First-principles data

C10H15NO2 in P-1, triclinic by r²SCAN + spin-orbit coupling -> valence spin splitting 0.00 meV, valence spin splitting coefficient α 0.00 eV Å, conduction spin splitting 0.00 meV, conduction spin splitting coefficient α 0.00 eV Å
Y2CoGe6 in Amm2, orthorhombic by r²SCAN -> states at the Fermi level 0.43 per eV per atom